* amorphous InGaZnO4, O atom (bonded to 3 In and 1 Zn; 2.75 Å from the defect) at an O vacancy (charge +2; the missing O was bonded to 3 In and 1 Zn; nearest metals Zn at 1.7 Å, In at 2.2 Å, In at 2.3 Å, Ga at 3.1 Å and Ga at 3.3 Å): r²SCAN (remark: such values missed their lab check; a learned potential made the glass; includes a lasting rearrangement of the glass) ¹⁷O quadrupolar coupling constant C_Q 3.29 MHz, quadrupolar asymmetry parameter η$_{Q}$ 0.74